Pd3Bi4 (space group C2/m) by r²SCAN => ρ 11.57 g/cm3, energy relative to the most stable decomposition products 17 meV per atom, cohesive energy per atom 3.31 eV/atom, D(E_F) 0.38 per eV per atom
Be3ReO3N2H (space group Pm) by r2SCAN+rVV10 => rigidity modulus 98 GPa, elastic modulus (E) 251 GPa
LiSi2N3 (space group Cmc21) by HSE => theoretical smallest valence-to-conduction band separation at the same k-point 6.99 eV, ρ 3.01 g/cm3, energy relative to the most stable decomposition products -106 meV per atom
Dy2Mg2NiCuBi4 (space group R3m) by HSE06+D3 (remark: 4f moments left out) => net magnetic moment μ 0.00 μB/atom